DFT results

We ran r2SCAN on B2CS [R3m, rhombohedral] and found that its mass per unit volume is 2.53 g/cm³ and its cohesive energy per atom is 5.84 eV/atom.
We ran PBE on ThCr2Si2-type LaNi2As2 and found that its mass per unit volume is 7.68 g/cm³, its E_compound − E_competing phases is 37 meV per atom, its cohesive energy per atom is 4.77 eV/atom and its density of states at the Fermi energy is 0.50 per eV per atom.